LDA gives Gd-doped monoclinic Hf0.5Zr0.5O2 (P21/c) with Gd on 6.25% of cation sites and charge-compensating vacancies on 1.56% of O sites (coherent with the (001) plane of the polar phase at 0% biaxial strain, in its own most stable orientation, one SQS supercell (Hf15Zr15Gd2O63)) (remark: not checked against measurements) a shortest cell edge in the pseudocubic setting of 5.015 Å, an intermediate-length cell edge in the pseudocubic setting of 5.213 Å and a largest pseudocubic lattice parameter of 5.257 Å.
PBEsol predicts that Er-doped monoclinic HfO2 (P21/c) with Er on 12.5% of cation sites and charge-compensating vacancies on 3.12% of O sites (σ = 0, single SQS configuration, Hf28Er4O62) (remark: not checked against measurements) has a shortest cell edge in the pseudocubic setting of 5.143 Å, an intermediate-length cell edge in the pseudocubic setting of 5.191 Å and a largest pseudocubic lattice parameter of 5.300 Å.
PBEsol gives Sr/Mo co-doped tetragonal ZrO2 (P42/nmc) with 3.12% Sr and 3.12% Mo on the cation sites (σ = 0, single SQS configuration, Zr30SrMoO64) (remark: not checked against measurements) a shortest cell edge in the pseudocubic setting of 5.085 Å, an intermediate-length cell edge in the pseudocubic setting of 5.097 Å and a largest pseudocubic lattice parameter of 5.192 Å.
r2SCAN gives polar orthorhombic (Pca21) HfO2 with Ce on 6.25% of the cation sites (coherent with the (111) plane of the polar phase at +1% biaxial strain, in its own most stable orientation, one SQS supercell (Hf30Ce2O64)) (remark: not checked against measurements) a shortest cell edge in the pseudocubic setting of 5.082 Å, an intermediate-length cell edge in the pseudocubic setting of 5.108 Å and a largest pseudocubic lattice parameter of 5.290 Å.
PBEsol gives orthorhombic antipolar Hf0.5Zr0.5O2 (space group No. 61, Pbca) containing calcium on 3.12% of its cation sites and charge-balancing oxygen vacancies on 1.56% of its O sites (coherent with the (001) plane of the polar phase at +1% biaxial strain, in its own most stable orientation, one SQS supercell (Zr16Hf15CaO63)) (remark: not checked against measurements) a shortest cell edge in the pseudocubic setting of 4.982 Å, an intermediate-length cell edge in the pseudocubic setting of 5.089 Å and a largest pseudocubic lattice parameter of 5.297 Å.
r²SCAN+rVV10 predicts that P21/c ZrO2 with N substituting on 6.25% of anion sites, charge-balanced by O vacancies at 3.12% site concentration (no external stress, supercell composition Zr32O58N4) (remark: not checked against measurements) has a shortest cell edge in the pseudocubic setting of 5.160 Å, an intermediate-length cell edge in the pseudocubic setting of 5.212 Å and a largest pseudocubic lattice parameter of 5.323 Å.
r2SCAN predicts that t-phase (P42/nmc) HfO2 with Si dopants on 6.25% of cation sites and non-charge-compensating vacancies on 3.12% of O sites (σ = 0, single SQS configuration, Hf30Si2O62) (remark: not checked against measurements) has a shortest cell edge in the pseudocubic setting of 5.024 Å, an intermediate-length cell edge in the pseudocubic setting of 5.046 Å and a largest pseudocubic lattice parameter of 5.199 Å.
PBEsol gives Hf0.5Zr0.5O2 in the tetragonal P42/nmc structure with Be replacing 6.25% of the cations, charge-balanced by vacancies on 3.12% of the O sites (σ = 0, single SQS configuration, Hf15Zr15Be2O62) (remark: not checked against measurements) a shortest cell edge in the pseudocubic setting of 5.045 Å, an intermediate-length cell edge in the pseudocubic setting of 5.055 Å and a largest pseudocubic lattice parameter of 5.141 Å.
r2SCAN gives Sc-doped monoclinic ZrO2 (P21/c) with Sc on 6.25% of cation sites and charge-compensating vacancies on 1.56% of O sites (coherent with the (001) plane of the polar phase at +3% biaxial strain, in its own most stable orientation, one SQS supercell (Zr30Sc2O63)) (remark: not checked against measurements) a shortest cell edge in the pseudocubic setting of 5.128 Å, an intermediate-length cell edge in the pseudocubic setting of 5.223 Å and a largest pseudocubic lattice parameter of 5.434 Å.
HSE06 predicts that monoclinic (P21/c) Hf0.5Zr0.5O2 with La on 3.12% of the cation sites and F on 1.56% of the anion sites (stress-free, one quasi-random Zr16Hf15LaO63F cell) (remark: not checked against measurements) has a shortest cell edge in the pseudocubic setting of 5.164 Å, an intermediate-length cell edge in the pseudocubic setting of 5.201 Å and a largest pseudocubic lattice parameter of 5.333 Å.
HSE06 predicts that monoclinic (P21/c) HfO2 with Lu on 3.12% of the cation sites and Nb on 3.12% of the cation sites (stress-free, one quasi-random Hf30LuNbO64 cell) (remark: not checked against measurements) has a shortest cell edge in the pseudocubic setting of 5.129 Å, an intermediate-length cell edge in the pseudocubic setting of 5.175 Å and a largest pseudocubic lattice parameter of 5.305 Å.
LDA gives HfO2 in the tetragonal P42/nmc structure with Al replacing 12.5% of the cations, charge-balanced by vacancies on 3.12% of the O sites (σ = 0, single SQS configuration, Hf28Al4O62) (remark: not checked against measurements; the tetragonal cell is distorted, and is tetragonal only on average) a shortest cell edge in the pseudocubic setting of 4.986 Å, an intermediate-length cell edge in the pseudocubic setting of 5.009 Å and a largest pseudocubic lattice parameter of 5.108 Å.
r2SCAN gives the nonpolar Pbcn phase of HfO2 with 3.12% of the cations replaced by Gd, 3.12% by Sc and 1.56% of the O atoms removed for charge neutrality (σ = 0, single SQS configuration, Hf30GdScO63) (remark: not checked against measurements) a shortest cell edge in the pseudocubic setting of 4.934 Å, an intermediate-length cell edge in the pseudocubic setting of 5.223 Å and a largest pseudocubic lattice parameter of 5.701 Å.
r2SCAN predicts that Hf0.5Zr0.5O2 in the tetragonal P42/nmc structure with Be replacing 3.12% of the cations, charge-balanced by vacancies on 1.56% of the O sites (σ = 0, single SQS configuration, Zr16Hf15BeO63) (remark: not checked against measurements) has a shortest cell edge in the pseudocubic setting of 5.078 Å, an intermediate-length cell edge in the pseudocubic setting of 5.081 Å and a largest pseudocubic lattice parameter of 5.211 Å.
PBEsol gives Pr-doped monoclinic HfO2 (P21/c) with Pr on 6.25% of cation sites and charge-compensating vacancies on 1.56% of O sites (σ = 0, single SQS configuration, Hf30Pr2O63) (remark: not checked against measurements) a shortest cell edge in the pseudocubic setting of 5.122 Å, an intermediate-length cell edge in the pseudocubic setting of 5.213 Å and a largest pseudocubic lattice parameter of 5.287 Å.
r²SCAN+rVV10 gives Gd-doped monoclinic HfO2 (P21/c) with Gd on 12.5% of cation sites and charge-compensating vacancies on 3.12% of O sites (coherent with the (111) plane of the polar phase at +2% biaxial strain, in its own most stable orientation, one SQS supercell (Hf28Gd4O62)) (remark: not checked against measurements) a shortest cell edge in the pseudocubic setting of 5.009 Å, an intermediate-length cell edge in the pseudocubic setting of 5.145 Å and a largest pseudocubic lattice parameter of 5.326 Å.
r2SCAN predicts that the antipolar Pbca polymorph of ZrO2 with silicon on 6.25% of the metal sites (each cation plane normal to the polar phase's b axis filled before the adjacent one is started) (no external stress, supercell composition Zr30Si2O64) (remark: not checked against measurements) has a shortest cell edge in the pseudocubic setting of 5.032 Å, an intermediate-length cell edge in the pseudocubic setting of 5.092 Å and a largest pseudocubic lattice parameter of 5.230 Å.
LDA predicts that Gd-doped monoclinic Hf0.5Zr0.5O2 (P21/c) with Gd on 6.25% of cation sites and charge-compensating vacancies on 1.56% of O sites (σ = 0, single SQS configuration, Hf15Zr15Gd2O63) (remark: not checked against measurements) has a shortest cell edge in the pseudocubic setting of 5.107 Å, an intermediate-length cell edge in the pseudocubic setting of 5.168 Å and a largest pseudocubic lattice parameter of 5.262 Å.
LDA gives non-polar orthorhombic Hf0.5Zr0.5O2 (space group Pbcn) co-doped with 6.25 cat.% In and 6.25 cat.% Ta (σ = 0, single SQS configuration, Hf14Zr14In2Ta2O64) (remark: not checked against measurements) a shortest cell edge in the pseudocubic setting of 4.930 Å, an intermediate-length cell edge in the pseudocubic setting of 5.132 Å and a largest pseudocubic lattice parameter of 5.595 Å.
r2SCAN predicts that Al/Ta co-doped tetragonal ZrO2 (P42/nmc) with 6.25% Al and 6.25% Ta on the cation sites (coherent with the (001) plane of the polar phase at 0% biaxial strain, in its own most stable orientation, one SQS supercell (Zr28Al2Ta2O64)) (remark: not checked against measurements; the tetragonal cell is distorted, and is tetragonal only on average) has a shortest cell edge in the pseudocubic setting of 5.030 Å, an intermediate-length cell edge in the pseudocubic setting of 5.081 Å and a largest pseudocubic lattice parameter of 5.295 Å.
LDA gives the P21/c monoclinic phase of Hf0.5Zr0.5O2 with Te dopants occupying 12.5% of cation sites (σ = 0, single SQS configuration, Hf14Zr14Te4O64) (remark: not checked against measurements) a shortest cell edge in the pseudocubic setting of 5.113 Å, an intermediate-length cell edge in the pseudocubic setting of 5.159 Å and a largest pseudocubic lattice parameter of 5.304 Å.
r2SCAN gives monoclinic (P21/c) HfO2 with Al on 12.5% of the cation sites and compensating vacancies on 3.12% of the O sites, with the dopants clustered on neighbouring sites (no external stress, supercell composition Hf28Al4O62) (remark: not checked against measurements) a shortest cell edge in the pseudocubic setting of 5.088 Å, an intermediate-length cell edge in the pseudocubic setting of 5.118 Å and a largest pseudocubic lattice parameter of 5.271 Å.
LDA predicts that monoclinic (P21/c) HfO2 with Ti on 12.5% of the cation sites (clamped to the polar phase's (111) plane at +2% biaxial strain, in its own lowest orientation, one quasi-random Hf28Ti4O64 cell) (remark: not checked against measurements) has a shortest cell edge in the pseudocubic setting of 4.848 Å, an intermediate-length cell edge in the pseudocubic setting of 5.018 Å and a largest pseudocubic lattice parameter of 5.226 Å.
HSE06 gives (Y, Ta) co-doped monoclinic Hf0.5Zr0.5O2 (P21/c) with 3.12% Y and 3.12% Ta on the cation sites (σ = 0, single SQS configuration, Hf15Zr15YTaO64) (remark: not checked against measurements) a shortest cell edge in the pseudocubic setting of 5.144 Å, an intermediate-length cell edge in the pseudocubic setting of 5.188 Å and a largest pseudocubic lattice parameter of 5.317 Å.